Calculations on Rh6PtCu (C2/m) with r2SCAN meta-GGA yield a resistivity–mean free path product along the worst axis of 10.6 ×10⁻¹⁶ Ω m². Calculations on hexagonal La2Cu2SnGe (lanthanum copper tin germanide) (P-6m2) with r2SCAN meta-GGA yield a resistivity–mean free path product along the worst axis of 191 ×10⁻¹⁶ Ω m².